DFT results

A neutral B interstitial in Cu14AlSn in Amm2 (48-atom supercell, elemental reference states) was studied in WC (remark: doubtful: it includes the strain energy of another functional's geometry), where its formation energy equals 1.55 eV.

A neutral Mg-on-V antisite in Mg2VO3 in C2/m (48-atom cell) was studied in PBEsol+U, where its total spin magnetic moment of the cell equals 3 μB and its largest single-site spin moment (m_max) equals 2.568 μB.